Calculated properties

compound & space group & system & method & result \\
\hline
SrScAgSSe2 & Cmcm & neutral Li interstitial, 36-atom cell, from the pure elements & PET-OMAD-S (machine-learned potential) & ΔEf -0.35 eV \\
Co₃PtNi₂Cu₂Al₈ & I4mm, #107 & - & MACE-MPA-0 (machine-learned potential) & Voigt–Reuss–Hill shear modulus 69.12 GPa; Hill-averaged Young's modulus 182.3 GPa; frequency of the highest optical mode at Γ in the computed cell 348.2 cm^-1; excess enthalpy over a mechanical mixture of P4mm Co₂NiCuAl₄ and P4mm Pt₂NiCuAl₄ 3.674 meV/atom; Poisson's ratio from the Hill-averaged bulk and shear moduli 0.319; longitudinal sound speed in the polycrystalline material 6.111 km/s \\